Calculated properties

r²SCAN predicts that Sc6Fe2Bi (Immm) has a bulk resistivity times mean free path along the axis where the product is largest of 64.8 ×10⁻¹⁶ Ω m² and a transport spin polarization Pt of 8 %. r²SCAN predicts that NbCoRhPt (Pmmm) has a bulk resistivity times mean free path along the axis where the product is largest of 44.8 ×10⁻¹⁶ Ω m². r²SCAN predicts that ZrIr3B2 (P6/mmm) has a bulk resistivity times mean free path along the axis where the product is largest of 24.4 ×10⁻¹⁶ Ω m². r²SCAN gives Cu7Ag (C2/m) a bulk resistivity times mean free path along the axis where the product is largest of 7.70 ×10⁻¹⁶ Ω m². r2SCAN+rVV10 predicts that Na3Mn4Te6 (C2/m) has a bulk resistivity times mean free path along the axis where the product is largest of 748 ×10⁻¹⁶ Ω m². r²SCAN gives Hf3Zr3Sn2 (Pmmm) a bulk resistivity times mean free path along the axis where the product is largest of 16.2 ×10⁻¹⁶ Ω m². r²SCAN gives La2RhIrGe2 (Pmc21) a bulk resistivity times mean free path along the axis where the product is largest of 26.1 ×10⁻¹⁶ Ω m². r²SCAN predicts that ZrZnIn (C2/m) has a bulk resistivity times mean free path along the axis where the product is largest of 22.2 ×10⁻¹⁶ Ω m². r²SCAN predicts that Ta4ZnB (P4/mcc) has a bulk resistivity times mean free path along the axis where the product is largest of 25.0 ×10⁻¹⁶ Ω m². r²SCAN predicts that Zr2TiIn3 (Cmmm) has a bulk resistivity times mean free path along the axis where the product is largest of 34.8 ×10⁻¹⁶ Ω m². r²SCAN gives Pd2Au5Ga (Pbam) a bulk resistivity times mean free path along the axis where the product is largest of 20.2 ×10⁻¹⁶ Ω m². r²SCAN gives ordered CaPd2Ge0.5Si0.5 (P-3m1) a bulk resistivity times mean free path along the axis where the product is largest of 24.4 ×10⁻¹⁶ Ω m². r²SCAN gives Zr3Pt4Si4 (Immm) a bulk resistivity times mean free path along the axis where the product is largest of 87.3 ×10⁻¹⁶ Ω m². r²SCAN predicts that Ba3MgGa4 (Pmmn) has a bulk resistivity times mean free path along the axis where the product is largest of 115 ×10⁻¹⁶ Ω m². r²SCAN gives Mg12ZnIn3 (P4/mmm) a bulk resistivity times mean free path along the axis where the product is largest of 12.5 ×10⁻¹⁶ Ω m². r²SCAN gives La2ScZn3 (P63/mmc) a bulk resistivity times mean free path along the axis where the product is largest of 22.4 ×10⁻¹⁶ Ω m². r2SCAN+rVV10 gives Ta5Se2 (I4/mmm) a bulk resistivity times mean free path along the axis where the product is largest of 44.5 ×10⁻¹⁶ Ω m². r²SCAN predicts that Y3Cu3Zn8 (Immm) has a bulk resistivity times mean free path along the axis where the product is largest of 21.0 ×10⁻¹⁶ Ω m². r²SCAN predicts that Pt4AuZn5 (P4/mmm) has a bulk resistivity times mean free path along the axis where the product is largest of 12.9 ×10⁻¹⁶ Ω m². r²SCAN gives Ti2Rh3Ge (Cmmm) a bulk resistivity times mean free path along the axis where the product is largest of 26.0 ×10⁻¹⁶ Ω m². r²SCAN predicts that PtCuZn (Imm2) has a bulk resistivity times mean free path along the axis where the product is largest of 11.4 ×10⁻¹⁶ Ω m². r²SCAN predicts that Y3Ag2Sn4 (C2/m) has a bulk resistivity times mean free path along the axis where the product is largest of 44.0 ×10⁻¹⁶ Ω m². r²SCAN predicts that Sc2Ti2C3 (C2/m) has a bulk resistivity times mean free path along the axis where the product is largest of 38.5 ×10⁻¹⁶ Ω m² and a transport spin polarization Pt of -17 %. r2SCAN+rVV10 gives Ba2YIn2Bi4 (C2/m) a bulk resistivity times mean free path along the axis where the product is largest of 83.1 ×10⁻¹⁶ Ω m². r²SCAN gives MgIr2Ge (P4/mmm) a bulk resistivity times mean free path along the axis where the product is largest of 25.6 ×10⁻¹⁶ Ω m². r²SCAN predicts that Ba8Pd2PtAu (P2/m) has a bulk resistivity times mean free path along the axis where the product is largest of 64.8 ×10⁻¹⁶ Ω m². r²SCAN gives Sr3Zn3Ga (C2/m) a bulk resistivity times mean free path along the axis where the product is largest of 59.5 ×10⁻¹⁶ Ω m². r²SCAN predicts that Ta2Nb4Si5 (Ibam) has a bulk resistivity times mean free path along the axis where the product is largest of 39.0 ×10⁻¹⁶ Ω m². r²SCAN gives Cu5Au2Al2 (C2/m) a bulk resistivity times mean free path along the axis where the product is largest of 16.1 ×10⁻¹⁶ Ω m². r²SCAN predicts that LaNi8Si3 (C2/c) has a bulk resistivity times mean free path along the axis where the product is largest of 26.2 ×10⁻¹⁶ Ω m². r²SCAN predicts that Sr2Rh3Zn (R-3m) has a bulk resistivity times mean free path along the axis where the product is largest of 51.0 ×10⁻¹⁶ Ω m². r²SCAN gives Ti3CSbN (P-3m1) a bulk resistivity times mean free path along the axis where the product is largest of 19.7 ×10⁻¹⁶ Ω m².